## Mg<sub>5</sub>Pd<sub>4</sub>Ga (space group P4/mmm)
r2SCAN results
volume-normalised absorption cross-section of a small spherical particle in water over 400–700 nm: 23 μm²/μm³
volume-normalised absorption cross-section of a small spherical particle in water over 700–1350 nm: 2.6 μm²/μm³

## HfNb4Mn5 (space group P4/mmm)
r2SCAN results
worst-axis ρ<sub>0λ</sub>: 17.9 ×10⁻¹⁶ Ω m²

## Ce<sub>3</sub>CBi (space group Pm-3m)
r2SCAN results
R(450 nm): 38 %
R(550 nm): 34 %
R(633 nm): 33 %
R(650 nm): 33 %

## C<sub>16</sub>H<sub>24</sub>N<sub>6</sub>O<sub>8</sub> (space group P-1)
r²SCAN+rVV10 results
second-order elastic constant C<sub>11</sub>: 34.1 GPa
second-order elastic constant C<sub>12</sub>: 22.9 GPa
second-order elastic constant C<sub>13</sub>: 40.5 GPa
second-order elastic constant C<sub>22</sub>: 50.7 GPa
second-order elastic constant C<sub>23</sub>: 40.3 GPa
second-order elastic constant C<sub>33</sub>: 75.2 GPa

## MgZnGa<sub>4</sub> (space group Pmmm)
r2SCAN results
N(E<sub>F</sub>): 0.34 per eV per atom

## Zr10MnBi5 (space group I422)
r2SCAN results
4d orbital population per Zr atom (occupied states): 3.2
occupied Zr 4d band center relative to the Fermi level: -1.63 eV
3d orbital population per Mn atom (occupied states): 5.5
occupied Mn 3d band center relative to the Fermi level: -2.95 eV
6s orbital population per Bi atom (occupied states): 1.6
occupied Bi 6s band center relative to the Fermi level: -11.85 eV

## BaIr<sub>2</sub>Al<sub>9</sub> (space group P6/mmm)
r2SCAN results
N(E<sub>F</sub>) with SOC: 0.12 per eV per atom

## Zr<sub>2</sub>TiInO (space group P4/mmm)
r2SCAN results
5p orbital population per In atom (occupied states): 2.5
occupied In 5p band center relative to the Fermi level: -2.63 eV
2p orbital population per O atom (occupied states): 4.8
occupied O 2p band center relative to the Fermi level: -7.52 eV

## YPt2Ge (space group Cmcm)
r2SCAN results
EFG V<sub>zz</sub> (Y): -3.65 ×10²¹ V/m²
yttrium electric field gradient (EFG) asymmetry parameter: 0.82
EFG V<sub>zz</sub> (Ge): 3.62 ×10²¹ V/m²
germanium electric field gradient (EFG) asymmetry parameter: 0.50
unsigned quadrupole coupling constant (QCC) of Ge: 17.1 MHz
highest zero-field quadrupole resonance frequency of the Ge nuclei: 2.80 MHz

## Y<sub>6</sub>FeSe<sub>2</sub> (space group P-62m)
r2SCAN results
Y 4d partial density of states at the Fermi level per eV per Y atom: 0.72
Fe 3d partial density of states at the Fermi level per eV per Fe atom: 0.58
Se 4p partial density of states at the Fermi level per eV per Se atom: 0.051

## KSb<sub>3</sub>O<sub>4</sub>Br<sub>2</sub> (space group Amm2)
r2SCAN results
mean Bader basin volume V<sub>Bader</sub> of K: 17.9 Å3
mean Bader basin volume V<sub>Bader</sub> of Sb: 19.0 Å3
mean Bader basin volume V<sub>Bader</sub> of O: 13.7 Å3
mean Bader basin volume V<sub>Bader</sub> of Br: 33.3 Å3

## YCuSbO (space group P4/nmm)
HSE06 results
calculated band-gap energy (incl. SOC): 0.00 eV